Crystal	Case	Theory	Nuclear quadrupole coupling constant (NQCC) of gallium-69 [MHz]	EFG asymmetry parameter η	Site spin magnetisation (Voronoi-cell integration) [electrons]	s contribution to the site's PAW-sphere spin magnetisation [electrons]	p-orbital spin population in the atom's PAW sphere [electrons]
gallium(III) nitride (GaN)	Ca_Ga-Sc_Ga complex, charge 0, spin 1/2, about C1 symmetry, nucleus: Ga with 4 N at 1.93 to 1.95 Å, 3.36 Å from the atom with the most spin	HSE06	-3.93	0.36	-0.002	-0.001	-0.001